When an O atom (neighbours Ga at 1.86 Å (which has 4 O), Ga at 1.90 Å (5 O), In at 2.10 Å (6 O)) in In-Ga-O in the amorphous phase (In:Ga at. ratio 1:1) (pristine, quenched model 7, 1 eV broadening, energies calibrated against the measured ZnO peak) is calculated with r2SCAN with half a core hole (remark: such values missed their lab check; a learned potential made the glass), the onset of the O K-edge absorption (where the cross-section reaches 0.25 Mb) is 532.50 eV, the centroid of the O K-edge absorption (over 528 to 548 eV) is 539.42 eV, the peak energy of the O K-edge absorption (1st of 2 peaks) is 534.5 eV and the peak energy of the O K-edge absorption (2nd of 2 peaks) is 539.0 eV. When the reaction In-O + NH3 → In-NH2 + H-O of one molecule with one In-O bond in non-crystalline In2O3 (for one 2.1 Å bond chosen for a low-energy transition state, attacked In bonded to 5 O, leaving O bonded to 4 In at 109°, 122° and 123° to that bond) is calculated with transition-state theory on r2SCAN+rVV10 (remark: not checked against measurements; a learned potential made the glass; other bonds change too; the search is unsure in glasses with a metal; includes the molecule's move from another atom, where it may react more easily; leaves out any barrier to the bond's final parting; no tunnelling or back reaction), the log10 of the rate constant in s⁻¹ (once the molecule is beside the bond, 400 °C) is 12.5 and the log10 of the rate constant in s⁻¹ (once the molecule is beside the bond, 900 °C) is 12.8. When Nb substituting for Hf paired with an O vacancy defect in monoclinic hafnium dioxide in P2_1/c, No. 14 (charge -1, spin 1, on the O site with 4 Hf at a mean 2.20 Å, about C1 symmetry, nucleus: Hf with 6 O at 2.00 to 2.27 Å, 3.28 Å from the atom with the most spin) is calculated with DD-PBE0 on HSE06 geometries (remark: hardly checked against measurements for such a metal; the isotropic part lacks core polarization), the isotropic ¹⁷⁷Hf hyperfine coupling a is -11.1 MHz and the axial ¹⁷⁷Hf hyperfine coupling b (A∥ = a + 2b) is -0.93 MHz. We ran rev-vdW-DF2 on the band of the antisymmetric deformation of CH3 bonded to Si (6 modes per cell) at the reacting site after the step N-H* + SiMe3(NMe2) → N-SiMe3* + HNMe2 on amorphous Si3N4 surface terminated with 4.3 NH2 and 4.3 NH groups per nm² (cell area 1.2 nm²) (remark: not checked against measurements; one small patch, and a learned potential made the glass; the product may have lower forms) and found that its infrared intensity (per cell, field normal to the surface) is 4.8 km/mol. When the surface reaction CH3CH2OH_ads → CH3CHOH_ads + H_ads on Mo(110) with 5.3 × 10¹⁴ cm⁻² of preadsorbed I (surface cell area 1.12 nm²) is calculated with RPBE//rev-vdW-DF2 (remark: the layer rearranges into a higher form than its reference, and a lower one may exist; the barrier may be too high, as the path starts above the reactants' lowest state; the reactant is unbound in this method, so this means little), the activation barrier from the adsorbed reactant is 1.45 eV. We ran TASK on r2SCAN geometries on InAlP2 (space group P-4m2) with 12.5% of the In atoms replaced by Cd (1.4×10²¹ cm⁻³) (ordered alloy supercell, periodic charge-neutral doping, pristine r2SCAN lattice constants, SOC not included) (remark: not checked against measurements) and found that its Fermi level below the valence band edge is 0.273 eV and its Fermi level below the conduction band edge is 2.801 eV. When cleavage on the (0001) plane of Zr in P63/mmc (cut between atomic planes 2.58 Å apart) is calculated with RPBE on rescaled r2SCAN geometries (remark: not checked against measurements; may be of another magnetic state), the relaxed work of separation (both faces together, in the 1×1 cell) is 3.02 J/m², the rigid work of separation (both faces together, unrelaxed) is 3.17 J/m² and the peak traction (in rigid separation, estimated at r2SCAN's peak opening) is 16.0 GPa. We ran r2SCAN on HSE06 geometries on Al substituting for B paired with C substituting for B in hexagonal boron nitride (at the measured lattice, charge 0, spin 1/2, about C1 symmetry, nucleus: B with 3 N at 1.43 to 1.44 Å, 2.47 Å from the atom with the most spin) and found that its quadrupole coupling eQVzz/h of ¹¹B is 3.53 MHz and its net spin on the atom (in its Voronoi cell) is 0.034 electrons. When an O atom (neighbours Ga at 1.86 Å (which has 5 O), Ga at 1.98 Å (4 O), In at 2.07 Å (5 O); 2.44 Å from the defect) at interstitial H (charge -1; as H on metal; nearest metals Ga at 1.6 Å, Ga at 2.0 Å, Ga at 2.9 Å, Ga at 3.0 Å and In at 3.1 Å) in In-Ga-O in the amorphous phase (In:Ga at. ratio 1:2) is calculated with HSE06 ΔSCF on r2SCAN geometries (remark: not checked against measurements; a learned potential made the glass; usually not the lowest form at this charge; without the cell's charged background, about 0.2 eV higher per unit of positive charge), the core-level O 1s binding-energy shift (relative to its element's mean in the defect-free film) is -0.40 eV. When the reaction of GeClI3 with HI to form GeI4 and HCl in the gas phase is calculated with transition-state theory with Eckart tunneling on PW6B95-D3(BJ)//ωB97X-D3(BJ) (remark: the same calculation in ωB97M-V missed its lab check on rates), the log10 of the rate constant in cm³ molecule⁻¹ s⁻¹ (100 °C, high-pressure limit) is -31.9, the log10 of the rate constant in cm³ molecule⁻¹ s⁻¹ (200 °C, high-pressure limit) is -28.0, the log10 of the rate constant in cm³ molecule⁻¹ s⁻¹ (300 °C, high-pressure limit) is -25.4 and the log10 of the rate constant in cm³ molecule⁻¹ s⁻¹ (400 °C, high-pressure limit) is -23.6. We ran PBEsol ΔSCF on r2SCAN+rVV10 geometries on a surface Al atom (bonded to 9 Al, and to Cl of the adsorbate; 0.2 Å above the adsorbate-free surface's top heavy atom) beside the adsorbed product of the step AlCl3 → AlCl2* + Cl* on adsorbate-free Al(111) (at a coverage of 0.91/nm²) (remark: its lab check passed, but had no case like this; the product may have lower forms) and found that its core-level Al 2p3/2 binding energy (from the Fermi level, calibrated to one measured line) is 73.08 eV and its core-level Al 2p3/2 binding-energy shift (relative to the substrate's own line) is 0.43 eV. We ran r2SCAN+rVV10 on perovskite BaTiO3 with 6 Ca for Ba and 6 Hf for Ti in 8 formula units (one quasi-random cell, stress-free) (remark: not checked against measurements; the perovskite cell's tilts and polarity may come from its cation order) and found that its energy relative to 0.25 perovskite BaTiO3 + 0.75 perovskite CaHfO3 is 143.9 meV per formula unit. We ran ωB97X-D3(BJ) on the gas-phase oxidative addition Ru(CH3)Cp(CO) + CH4 → RuH(CH3)2Cp(CO) (remark: a species has a lower, rearranged form; the path may end in a higher isomer of the product) and found that its reaction entropy at 298 K and 1 bar is -158.4 J/(mol K) and its zero-point contribution to the reaction enthalpy is 9.6 kJ/mol. We ran r2SCAN on r2SCAN+rVV10 geometries on intact adsorbed PhSH on adsorbate-free Co(0001) (at a coverage of 1.19/nm²) (remark: at best metastable, as a reacted form is lower) and found that its work function with the adsorbate is 3.44 eV. We ran ωB97M-V/SMD//B3LYP-D4 on the cleavage by aqueous H2F3⁻ of the Si–O bond in the PSG cluster model Si(OH)3-OPO(OH)2 (associative attack at 1 molar etchant, with 3 more water molecules included explicitly) (remark: this method missed its lab check) and found that its gas-phase electronic part of the Gibbs energy barrier at 25 °C is 47.3 kJ/mol, its continuum solvation part of the Gibbs energy barrier at 25 °C is -17.0 kJ/mol, its zero-point part of the Gibbs energy barrier at 25 °C is 1.4 kJ/mol, its thermal enthalpy part of the Gibbs energy barrier at 25 °C is -3.5 kJ/mol and its entropic (-TΔS) part of the Gibbs energy barrier at 25 °C is 9.0 kJ/mol. When C on N's site with added H near the interface of SiO2 on the polar faces of GaN (interface 1 (SiO2 on Ga-polar GaN(0001)), 3.9 Å into the GaN) is calculated with DFT (r2SCAN) (remark: one site in one model; shallow levels aren't counted), the stable charge across the gap of GaN is 0.00 e. When gaseous FeF2(CO) (name: carbonyldifluoroiron) is calculated with binary-encounter-Bethe (BEB) theory on G0W0 levels//ωB97X-D3(BJ) (remark: not checked against measurements), the peak total electron-impact ionization cross section is 8.84 Å² and the electron energy at the peak of the ionization cross section is 112 eV. When a Ga atom (bonded to 4 O; 3.85 Å from the defect) at interstitial H (charge +1; as a hydroxyl; nearest metals Ga at 2.4 Å, Ga at 2.4 Å, Ga at 2.8 Å, Ga at 3.0 Å and Ga at 3.3 Å) in amorphous Ga2O3 (a-Ga2O3) is calculated with LAK on r2SCAN geometries (remark: such values missed their lab check; a learned potential made the glass), the quadrupole coupling C_Q of ⁷¹Ga is -8.8 MHz. We ran rev-vdW-DF2 on SiF3I on the Co/Si-terminated (110) surface of CoSi2 (remark: this method missed its lab check on binding energies) and found that its harmonic free energy of adsorption at 10 Pa (200 °C) is 0.72 eV, its harmonic free energy of adsorption at 10 Pa (300 °C) is 0.96 eV and its harmonic free energy of adsorption at 10 Pa (400 °C) is 1.20 eV. When Mn substituting for Ti in anatase titania in I4_1/amd, No. 141 (charge 0, spin 3/2, about D2d symmetry, nucleus: Mn with 6 O at 1.89 to 1.90 Å, part of the defect and with the most spin) is calculated with DD-PBE0 on HSE06 geometries (remark: not checked against measurements), the quadrupole coupling eQVzz/h of ⁵⁵Mn is -16.5 MHz. When the band of the antisymmetric deformation of CH3 bonded to N (4 modes per cell) at the reacting site after the step SiMe3(NMe2) → SiMe3* + NMe2* on adsorbate-free Cu(110) (cell area 1.1 nm²) is calculated with r2SCAN+rVV10 (remark: not checked against measurements; the product may have lower forms), the infrared intensity (per cell, field normal to the surface) is 2.3 km/mol. When the reaction Mo(N(CH3)2)4* + H* → Mo(N(CH3)2)3* + HN(CH3)2* on Si-terminated tetragonal MoSi2(112) is calculated with r2SCAN+rVV10//rev-vdW-DF2 (remark: this method puts whole depositions too far uphill), the reaction energy (each species adsorbed separately) is -2.24 eV. We ran DFT (r2SCAN) on argon trapped by the nitrogen vacancy in ZrN (zirconium mononitride) in Fm-3m, No. 225 (Ar coordinated by 6 Zr and 12 N) and found that its Bader charge of Ar is -0.36 e and its Bader volume of Ar is 15.5 Å³. When an extra Sc atom in organosilicate low-k glass (SiCOH) with one methyl group bonded to each Si (charge state +1, EF at midgap, averaged over the lowest-energy site of each cell) is calculated with PBEsol on r2SCAN geometries (remark: not checked against measurements; the glass is a bond-switching model), the solution energy (against bulk Sc) is -0.20 eV and the solution energy (against a free Sc atom) is -4.73 eV.